DFT results

N12 gives IrPt (space group P4/mmm) a density of states within about 0.2 eV of the Fermi level of 1.473 states/eV per atom, a Drude plasma energy (mean over directions) of 8.526 eV, a Drude plasma energy (in the basal plane) of 8.330 eV, a Drude plasma energy (along c) of 8.905 eV, a resistivity times mean free path, ρλ (mean over directions) of 3.898 10⁻¹⁶ Ω m² and a resistivity times mean free path, ρλ (in the basal plane) of 4.131 10⁻¹⁶ Ω m².

WC predicts that ZrZn5 (space group P2/m) has a calculated band gap of 0.00 eV.